Cu(111) with adsorbed RuO$_{4}$ and no other surface species or termination layer (not dissociated, surface concentration 1.14E14 cm-2) was studied in RPA@PBEsol//r2SCAN+rVV10 (remark: not checked against measurements), where its binding energy to the surface (negative if bound) equals -3.27 eV.
EtI adsorbed on W(110), with half a layer of O in threefold hollows (2×1) (not dissociated, surface concentration 0.88E14 cm-2) was studied in vdW-DF2 (remark: not checked against measurements), where its binding energy to the surface (negative if bound) equals -0.57 eV.
Within r2SCAN+rVV10//rev-vdW-DF2, MoOBr2 adsorbed on Mo(110) precovered with 8.0 O per nm² (1.12 nm² cell) (remark: the same calculation in rev-vdW-DF2 missed its lab check on clean surfaces) is found to have a ΔE$_{ads}$ (negative for stable adsorption) of -4.08 eV.
AlHF2 adsorbed on Ir(111) was studied in rev-vdW-DF2 (remark: this method missed its lab check; a bond is so stretched that an adsorbate may be little more than its pieces), where its ΔE$_{ads}$ (negative for stable adsorption) equals -2.58 eV and its reaction energy of formation from solid aluminum, gaseous HF and gaseous H$_{2}$ equals -4.79 eV.